We ran HSE06 on r2SCAN geometries on an O atom (bonded to 3 In; 3.07 Å from the defect) (the higher in coupling of 2 such) at an O vacancy holding one H (charge +1; as H on metal; the missing O was bonded to 4 In; nearest metals In at 1.9 Å, In at 2.2 Å, In at 2.3 Å, In at 2.5 Å and In at 3.7 Å) in In2O3 with an amorphous structure (remark: such values missed their lab check; a learned potential made the glass) and found that its ¹⁷O QCC (C_Q) is 5.82 MHz. When an O atom (bonded to 2 In and 1 Ga; 3.85 Å from the defect) at an O vacancy (charge 0; the missing O was bonded to 1 Ga and 2 Zn; nearest metals Ga at 1.6 Å, Zn at 1.6 Å, Zn at 2.8 Å, Zn at 3.0 Å and Zn at 3.3 Å) in amorphous In-Ga-Zn oxide (In:Ga:Zn = 2:1:1) is calculated with r²SCAN (remark: such values missed their lab check; a learned potential made the glass), the ¹⁷O QCC (C_Q) is 5.06 MHz and the quadrupole asymmetry parameter η is 0.76. We ran HSE06 on r2SCAN geometries on an O atom (bonded to 3 In and 1 Zn at 1.97 to 2.30 Å) in amorphous In-Ga-Zn-O (In:Ga:Zn = 2:1:3) (quenched structure 1, no defects) (remark: such values missed their lab check; a learned potential made the glass) and found that its ¹⁷O QCC (C_Q) is -2.18 MHz. When an O atom (bonded to 1 Ga and 2 Zn; 2.83 Å from the defect) at an O vacancy holding one H (charge +1; as H on metal; the missing O was bonded to 1 Ga and 2 Zn; nearest metals Zn at 2.1 Å, Ga at 2.2 Å, Zn at 2.5 Å, Zn at 3.3 Å and Ga at 3.8 Å) in amorphous InGaZnO4 of low density (5.53 g/cm³) is calculated with r²SCAN (remark: such values missed their lab check; a learned potential made the glass; includes a lasting rearrangement of the glass), the ¹⁷O QCC (C_Q) is 4.22 MHz and the quadrupole asymmetry parameter η is 0.55.